Computed values

Sr3Au2Sn (P4/mmm), (110) surface, 5.4 Å film
functional: HSE06
work function Φ: 2.34 eV

Ba3Au, (11-20)-oriented film, about 14 Å thick, with Ag for the outermost Au
functional: r2SCAN
work function Φ: 2.43 eV

TaNiSi (R-3m), (10-11) surface, 13.2 Å film
functional: r2SCAN
work function Φ: 4.76 eV

LiZrSe2, (11-20) film, about 11 Å thick, with S for the outermost Se
functional: r2SCAN
work function Φ: 3.88 eV

Ti2RhN (R-3m), (11-20) surface, 4.4 Å film
functional: HISS
work function Φ: 3.45 eV

Sc3As2 (Pnma), (010) surface, 3.9 Å film
functional: r2SCAN+D3(BJ)
work function Φ: 3.42 eV

PtPd5 (C2/m), (010) surface, 12.4 Å film
functional: optB86b-vdW
work function Φ: 5.15 eV

Ni8N (Fm-3m), (111) surface, 16.4 Å film
functional: optPBE-vdW
work function Φ: 5.38 eV

Hf4VGa3 (I4/mcm), (101) surface, 11.6 Å film
functional: HSE06
work function Φ: 3.75 eV

Ta2Pd (P4/nmm), (001) surface, 9.3 Å film
functional: r2SCAN
work function Φ: 4.30 eV

NbNi4Al5 (P4/mmm), (110) surface, 8.1 Å film
functional: HSE06
work function Φ: 4.63 eV

Hf2PtAu (P21/m), (001) surface, 12.6 Å film
functional: HSE06
work function Φ: 2.98 eV

CuCoS2 (R-3m), (11-20) surface, 5.0 Å film
functional: r2SCAN
work function Φ: 5.29 eV

YRh2B2C (I4/mmm), (100) surface, 7.5 Å film
functional: rev-vdW-DF2
work function Φ: 4.63 eV

BaAuGe (P-6m2), (11-20) surface, 8.9 Å film
functional: r2SCAN
work function Φ: 3.09 eV

Ti2NbGe6, (001)-oriented film, about 14 Å thick ({0001} on the underlying hexagonal axes)
functional: HSE06
work function Φ: 4.10 eV

AuSnBi (P3m1), (11-20) surface, 8.4 Å film
functional: HSE06
work function Φ: 4.27 eV

Sr4Au2N (I4/mmm), (100) surface, 12.6 Å film
functional: PBEsol
work function Φ: 2.56 eV

Au3SnBi3, (10-11) film, about 14 Å thick (on the ordered crystal's own axes), with Pb for the outermost Bi
functional: HSE06
work function Φ: 3.72 eV

AuBi (P63/mmc), (10-10) surface, 15.9 Å film
functional: PBEsol
work function Φ: 4.04 eV

Mg2NiGa3 (Cmcm), (010) surface, 8.5 Å film
functional: LDA
work function Φ: 3.97 eV

La4YCu5 (P4/mmm), (110) surface, 5.0 Å film
functional: r2SCAN
work function Φ: 2.73 eV

IrRh3Cu3 (P63/m), (0001) surface, 10.8 Å film
functional: r2SCAN+SOC
work function Φ: 5.12 eV

Ag2CrBr6 (R-3), sheet, 1 layer
functional: r2SCAN+rVV10
work function Φ: 6.51 eV

ScZrIrAg (F-43m), (110) surface, 7.0 Å film
functional: HSE06
work function Φ: 3.87 eV

Sc3P (Pnma), (010) surface, 8.3 Å film
functional: HSE06
work function Φ: 3.28 eV

Ti5WCo4 (P4/mmm), (110) surface, 8.5 Å film
functional: HISS
work function Φ: 4.48 eV

ZrGa2Al3 (C2/c), (001) surface, 15.6 Å film
functional: r2SCAN+SOC
work function Φ: 4.09 eV

Ta2CN (Cmc21), (110) surface, 4.1 Å film
functional: PBEsol
work function Φ: 3.24 eV

ZrIr2Si (Cmcm), (001) surface, 6.9 Å film
functional: r2SCAN
work function Φ: 4.57 eV

Hf2Rh2In (P4/mbm), (101) surface, 10.3 Å film
functional: HSE06
work function Φ: 3.63 eV

TiMo8 (C2/m), (100) surface, 18.0 Å film
functional: LDA
work function Φ: 3.91 eV